ClF3 adsorbed on Si(111), with one H on each top Si atom (coverage 0.87 per nm², reacted: split into FCl (unbound) and 2 × F (on Si), 2 Cl-F bonds opened) was studied in RPBE-D3//r2SCAN+rVV10 (remark: not checked against measurements; other products may be lower), where its adsorption energy with surface reaction, referenced to the gas-phase molecule (exothermic negative) equals -5.75 eV.